First-principles data

DFT-r2SCAN run on AgO₂Pd [#10] finished: shear modulus = 35.2 GPa, Young's modulus = 97.1 GPa, Poisson ratio = 0.38, density = 7.75 g/cm³, hydrostatic bulk modulus = 131 GPa, universal anisotropy index = 2.6
r2SCAN+rVV10 run on C₆H₃Cl₂OTl [#14] finished: shear modulus = 5.4 GPa, Young's modulus = 14.4 GPa, Poisson ratio = 0.33, density = 3.34 g/cm³, hydrostatic bulk modulus = 13.2 GPa, universal anisotropy index = 1.1